Relaxed structures from a DFT study of CH3CH2OH adsorbed on Mo(110) precovered with 3.6 PF3 per nm²

They can include metastable forms and reference structures, such as a clean host or a free molecule. Learned potentials proposed many of the starting structures, and made any amorphous part.

A slab (C2F12H6Mo64OP4), relaxed in rev-vdW-DF2 with the first 32 atoms held:
89
Lattice="10.9074 0 0 -3.6358 10.2836 0 0 0 25" pbc="T T F"
Mo 0 0 6
Mo 2.727 0 6
Mo 5.454 0 6
Mo 8.181 0 6
Mo -0.909 2.571 6
Mo 1.818 2.571 6
Mo 4.545 2.571 6
Mo 7.272 2.571 6
Mo -1.818 5.142 6
Mo 0.909 5.142 6
Mo 3.636 5.142 6
Mo 6.363 5.142 6
Mo -2.727 7.713 6
Mo 0 7.713 6
Mo 2.727 7.713 6
Mo 5.454 7.713 6
Mo 0.909 1.285 8.226
Mo 3.636 1.285 8.226
Mo 6.363 1.285 8.226
Mo 9.089 1.285 8.226
Mo 0 3.856 8.226
Mo 2.727 3.856 8.226
Mo 5.454 3.856 8.226
Mo 8.181 3.856 8.226
Mo -0.909 6.427 8.226
Mo 1.818 6.427 8.226
Mo 4.545 6.427 8.226
Mo 7.272 6.427 8.226
Mo -1.818 8.998 8.226
Mo 0.909 8.998 8.226
Mo 3.636 8.998 8.226
Mo 6.363 8.998 8.226
Mo 4.523 2.555 10.442
Mo 6.367 5.155 10.44
Mo 2.73 7.713 10.409
Mo 7.254 10.27 10.436
Mo 2.724 0.001 10.47
Mo 8.189 0.018 10.451
Mo -0.9 2.57 10.471
Mo 1.831 2.587 10.454
Mo 7.271 2.574 10.474
Mo -1.814 5.147 10.486
Mo 0.891 5.131 10.47
Mo 3.634 5.146 10.496
Mo -2.717 7.702 10.474
Mo 0.011 7.712 10.476
Mo 5.453 7.705 10.476
Mo 1.821 10.28 10.472
Mo 0.915 1.306 12.645
Mo 3.652 1.288 12.613
Mo 6.333 1.272 12.604
Mo 2.742 3.849 12.636
Mo 8.197 3.809 12.584
Mo -0.024 3.866 12.618
Mo 5.465 3.873 12.642
Mo 4.588 6.447 12.626
Mo 7.265 6.471 12.635
Mo -1.795 9.033 12.567
Mo 0.902 9.018 12.623
Mo 6.386 9.002 12.591
Mo 9.086 1.264 12.65
Mo -0.925 6.402 12.696
Mo 1.781 6.457 12.652
Mo 3.655 9.05 12.66
O 8.553 6.444 14.607
P 4.219 9.709 14.82
P 6.123 3.862 14.858
P 2.12 5.852 14.873
P 1.082 1.462 14.98
H 8.561 5.554 15.032
F 8.592 0.891 15.088
H -2.843 8.381 15.087
F 7.775 3.867 15.221
F 2.731 4.362 15.189
F 2.506 1.554 15.704
C -2.606 7.474 15.665
F 5.266 8.914 15.745
F 0.416 2.678 15.775
F 0.5 0.318 15.931
F 5.808 2.694 15.886
F 5.848 5.066 15.882
F 0.911 5.685 15.906
F 3.086 6.612 15.883
H -0.532 7.978 15.995
F 3.144 9.916 15.979
H 7.391 7.152 16.191
C -1.416 7.656 16.565
H -1.17 6.737 17.115
H -1.658 8.441 17.297

A slab (C2F12H6Mo64OP4), relaxed in rev-vdW-DF2 with the first 32 atoms held:
89
Lattice="10.9074 0 0 -3.6358 10.2836 0 0 0 25" pbc="T T F"
Mo 0 0 6
Mo 2.727 0 6
Mo 5.454 0 6
Mo 8.181 0 6
Mo -0.909 2.571 6
Mo 1.818 2.571 6
Mo 4.545 2.571 6
Mo 7.272 2.571 6
Mo -1.818 5.142 6
Mo 0.909 5.142 6
Mo 3.636 5.142 6
Mo 6.363 5.142 6
Mo -2.727 7.713 6
Mo 0 7.713 6
Mo 2.727 7.713 6
Mo 5.454 7.713 6
Mo 0.909 1.285 8.226
Mo 3.636 1.285 8.226
Mo 6.363 1.285 8.226
Mo 9.089 1.285 8.226
Mo 0 3.856 8.226
Mo 2.727 3.856 8.226
Mo 5.454 3.856 8.226
Mo 8.181 3.856 8.226
Mo -0.909 6.427 8.226
Mo 1.818 6.427 8.226
Mo 4.545 6.427 8.226
Mo 7.272 6.427 8.226
Mo -1.818 8.998 8.226
Mo 0.909 8.998 8.226
Mo 3.636 8.998 8.226
Mo 6.363 8.998 8.226
Mo -0.905 2.586 10.447
Mo 1.808 2.556 10.442
Mo 3.641 5.159 10.45
Mo -2.697 7.718 10.449
Mo -0.015 7.696 10.431
Mo 4.539 10.264 10.445
Mo 2.734 0 10.476
Mo 5.464 0.016 10.452
Mo 10.901 0.003 10.477
Mo 4.536 2.577 10.475
Mo 7.275 2.568 10.473
Mo 6.353 5.121 10.458
Mo 9.077 5.14 10.476
Mo 0.897 5.153 10.494
Mo 2.722 7.715 10.476
Mo 5.467 7.707 10.48
Mo 0.913 1.289 12.597
Mo 3.626 1.282 12.621
Mo 6.359 1.299 12.601
Mo 5.476 3.833 12.609
Mo 8.181 3.838 12.626
Mo -0.015 3.85 12.588
Mo 1.826 6.437 12.598
Mo 4.517 6.445 12.614
Mo 7.297 6.396 12.638
Mo -1.794 8.999 12.591
Mo 0.926 9.044 12.647
Mo 3.676 9.006 12.619
Mo 6.385 9.016 12.61
Mo 9.097 1.292 12.665
Mo 2.715 3.87 12.656
Mo -0.904 6.464 12.747
P 6.612 6.636 14.849
P 1.675 9.3 14.815
P 3.287 3.63 14.907
O -0.675 6.406 14.928
P 9.222 1.466 15.003
F 5.015 6.582 15.197
F 3.185 8.846 15.241
F 4.851 3.658 15.335
H -0.109 7.108 15.32
H 0.209 4.575 15.399
F 5.365 0.379 15.644
H -1.576 4.682 15.563
F -0.34 1.981 15.71
F 6.902 7.948 15.708
F 2.917 2.336 15.76
F 8.252 2.446 15.821
C -0.629 5.198 15.761
F 9.01 0.207 15.944
F 2.821 4.689 16.01
F 7.025 5.607 15.995
F 0.982 8.438 16.026
C -0.472 5.548 17.221
H 0.483 6.059 17.412
H -1.303 6.181 17.564
H -0.48 4.62 17.809

A slab (C2F12H6Mo64OP4), relaxed in rev-vdW-DF2 with the first 32 atoms held:
89
Lattice="10.9074 0 0 -3.6358 10.2836 0 0 0 25" pbc="T T F"
Mo 0 0 6
Mo 2.727 0 6
Mo 5.454 0 6
Mo 8.181 0 6
Mo -0.909 2.571 6
Mo 1.818 2.571 6
Mo 4.545 2.571 6
Mo 7.272 2.571 6
Mo -1.818 5.142 6
Mo 0.909 5.142 6
Mo 3.636 5.142 6
Mo 6.363 5.142 6
Mo -2.727 7.713 6
Mo 0 7.713 6
Mo 2.727 7.713 6
Mo 5.454 7.713 6
Mo 0.909 1.285 8.226
Mo 3.636 1.285 8.226
Mo 6.363 1.285 8.226
Mo 9.089 1.285 8.226
Mo 0 3.856 8.226
Mo 2.727 3.856 8.226
Mo 5.454 3.856 8.226
Mo 8.181 3.856 8.226
Mo -0.909 6.427 8.226
Mo 1.818 6.427 8.226
Mo 4.545 6.427 8.226
Mo 7.272 6.427 8.226
Mo -1.818 8.998 8.226
Mo 0.909 8.998 8.226
Mo 3.636 8.998 8.226
Mo 6.363 8.998 8.226
Mo 5.457 0.025 10.435
Mo 1.826 2.566 10.416
Mo 3.648 5.164 10.448
Mo -2.721 7.732 10.444
Mo -0.012 7.695 10.448
Mo 2.731 0.003 10.492
Mo 8.163 0.006 10.477
Mo -0.908 2.575 10.473
Mo 4.555 2.558 10.495
Mo 7.276 2.577 10.451
Mo 0.916 5.138 10.483
Mo 6.357 5.122 10.457
Mo 9.087 5.145 10.475
Mo 2.722 7.713 10.475
Mo 5.46 7.709 10.475
Mo 7.256 10.263 10.453
Mo 3.646 1.248 12.633
Mo 9.059 1.335 12.577
Mo 2.704 3.838 12.643
Mo 5.494 3.838 12.577
Mo -0.013 3.862 12.624
Mo 8.207 3.857 12.627
Mo -0.92 6.418 12.615
Mo 1.826 6.395 12.639
Mo 4.51 6.434 12.618
Mo 7.265 6.395 12.641
Mo 0.87 8.933 12.648
Mo -1.822 8.986 12.612
Mo 3.625 8.983 12.567
Mo 6.364 9.004 12.642
Mo 0.849 1.24 12.661
Mo 6.36 1.266 12.737
P 0.273 0.513 14.787
P 0.78 8.196 14.844
O 6.343 1.074 14.903
P 3.024 3.25 14.877
P 6.766 6.272 14.922
F 6.436 9.546 15.003
F 3.502 1.715 15.228
H 5.685 0.445 15.274
F 5.27 6.609 15.433
F 1.776 7.064 15.441
H 7.915 2.234 15.522
F -0.518 7.605 15.563
F 6.887 4.894 15.726
F 4.151 3.921 15.788
F -2.339 10.163 15.838
F -0.47 1.437 15.87
C 7.058 1.741 16.003
F 1.883 3.287 15.981
F 7.511 7.154 16.007
F 1.122 9.266 16.032
H 6.388 2.512 16.41
H 4.476 10.229 16.604
C 7.483 0.732 17.044
H 6.614 0.267 17.531
H 8.072 1.245 17.818

A slab (C2F12H6Mo64OP4), relaxed in rev-vdW-DF2 with the first 32 atoms held:
89
Lattice="10.9074 0 0 -3.6358 10.2836 0 0 0 25" pbc="T T F"
Mo 0 0 6
Mo 2.727 0 6
Mo 5.454 0 6
Mo 8.181 0 6
Mo -0.909 2.571 6
Mo 1.818 2.571 6
Mo 4.545 2.571 6
Mo 7.272 2.571 6
Mo -1.818 5.142 6
Mo 0.909 5.142 6
Mo 3.636 5.142 6
Mo 6.363 5.142 6
Mo -2.727 7.713 6
Mo 0 7.713 6
Mo 2.727 7.713 6
Mo 5.454 7.713 6
Mo 0.909 1.285 8.226
Mo 3.636 1.285 8.226
Mo 6.363 1.285 8.226
Mo 9.089 1.285 8.226
Mo 0 3.856 8.226
Mo 2.727 3.856 8.226
Mo 5.454 3.856 8.226
Mo 8.181 3.856 8.226
Mo -0.909 6.427 8.226
Mo 1.818 6.427 8.226
Mo 4.545 6.427 8.226
Mo 7.272 6.427 8.226
Mo -1.818 8.998 8.226
Mo 0.909 8.998 8.226
Mo 3.636 8.998 8.226
Mo 6.363 8.998 8.226
Mo 1.829 2.586 10.448
Mo 4.529 2.555 10.437
Mo 6.366 5.157 10.45
Mo 2.731 7.707 10.419
Mo 7.255 10.269 10.438
Mo 2.723 0.002 10.47
Mo 8.188 0.017 10.454
Mo -0.902 2.569 10.47
Mo 7.269 2.575 10.476
Mo -1.817 5.149 10.488
Mo 0.888 5.127 10.451
Mo 3.636 5.145 10.493
Mo -2.718 7.705 10.474
Mo 0.011 7.712 10.473
Mo 5.451 7.705 10.479
Mo 1.822 10.278 10.481
Mo 0.936 1.323 12.649
Mo 3.65 1.304 12.613
Mo 6.324 1.272 12.609
Mo 9.09 1.266 12.646
Mo 8.198 3.81 12.58
Mo 0.002 3.865 12.616
Mo 2.739 3.866 12.616
Mo 4.593 6.445 12.645
Mo 1.799 6.452 12.642
Mo 7.269 6.486 12.645
Mo -1.793 9.037 12.57
Mo 0.902 9.022 12.62
Mo 6.399 9.006 12.596
Mo 5.455 3.875 12.654
Mo -0.914 6.385 12.676
Mo 3.67 9.05 12.67
O 8.623 6.428 14.586
P 4.278 9.76 14.799
P 6.142 3.891 14.856
F 8.663 0.954 15.033
P 1.055 1.711 14.959
H 8.562 5.537 15.008
P 1.844 6.574 14.982
F 7.821 3.868 15.164
H -1.68 8.266 15.332
F 2.371 2.318 15.637
F 0.037 2.695 15.706
C -2.365 7.47 15.665
H 7.51 7.842 15.66
F 5.359 8.992 15.716
F 3.202 6.649 15.816
F 1.125 7.786 15.753
F 5.849 2.751 15.921
F 5.942 5.119 15.868
F 1.172 5.421 15.863
F 0.878 0.497 15.984
F 3.243 9.997 15.988
H -0.942 6.479 16.968
C -1.965 6.877 16.991
H 8.243 6.086 17.3
H -2.005 7.671 17.751
